When TiMgCl<sub>6</sub> (R-3) is calculated with PBEsol, the strong-absorption onset (α = 10 μm⁻¹) is 2.117 eV, the reflectance at 589 nm is 31.16 %, the optical constant n at 589 nm is 3.473, the extinction coefficient κ (λ = 589 nm) is 0.415, the optical constant n at 193 nm is 1.663 and the extinction coefficient κ (λ = 193 nm) is 0.896.
We ran MS-B86bl on V<sub>2</sub>NdBaO<sub>5</sub> (P4/mmm) and found that its magnetic moment per atom is 0.71 μB/atom.
When fergusonite TaYO<sub>4</sub> (C2/c) is calculated with PBEsol, the energy relative to the P2/c phase is 5.84 meV per atom.
When Mg<sub>2</sub>ZnS<sub>3</sub> (P3m1) is calculated with HSE06, the density is 2.679 g/cm3, the mean NN distance is 2.396 Å, the unit-cell edge length a is 3.942 Å, the lattice constant c is 9.677 Å and the ⟨d<sub>NN</sub>⟩ (Zn site, 4-fold coordination) is 2.383 Å.